First-principles data

freestanding HfO2 membrane with (111) faces and 5 cation layers, derived from the polar oIII polymorph (Pca2_1), polar axis c, at -1.5% biaxial strain, with 1 × (OH⁻ added on the positive face and H⁺ added on the negative face) per 44 Å² cell / r2SCAN+rVV10 (remark: not checked against measurements) / average M–(μ_2-OH) bond length at the P− surface: 2.17 Å / average net Bader charge of 2-fold cation-coordinated OH at the negative polar surface: -0.70 e
ZrCl4 on the bare TiN(100) surface, coverage 0.86 per nm², intact / vdW-DF2 / shortest bond from adsorbate Zr to surface N: 2.08 Å
In-Ga-Zn oxide (amorphous, 1:1:4 metal atomic ratio), 12 Ga atoms, defect-free, quenched sample 2 / LAK on r2SCAN geometries (remark: such values missed their lab check; a learned potential made the glass) / mean abs(C_Q) of Ga-71 over all sites: 15.2 MHz / average magnitude of C_Q(⁷¹Ga) for the 11 Ga atoms bonded to 4 O: 15.0 MHz
InAs (space group F-43m) doped with Mg to 1.1×10²¹ cm⁻³ (6.25% substitution of In), periodic array of neutral dopants, at the undoped r2SCAN+rVV10 lattice, no spin-orbit coupling / DFT (r2SCAN) (remark: the same calculation in HSE06 missed its lab check) / theoretical energy gap change due to doping, between the band edges of host character: 0.161 eV